Computed values

AlGaAsP (No. 25); r2SCAN; lattice parameter a 3.935 Å; length of lattice vector b 3.936 Å; cell parameter along the c axis 11.13 Å; ρ<sub>calc</sub> 3.901 g/cm^3; average distance from each atom to its closest neighbor 2.403 Å; smallest first-neighbour distance of arsenic 2.438 Å
CuIn<sub>5</sub>S<sub>4</sub>Se<sub>4</sub> (No. 35), -1.5% [010] uniaxial strain; r2SCAN; lattice parameter a 7.989 Å; length of lattice vector b 8.075 Å; cell parameter along the c axis 11.44 Å; ρ<sub>calc</sub> 4.870 g/cm^3; average distance from each atom to its closest neighbor 2.462 Å; smallest first-neighbour distance of indium 2.451 Å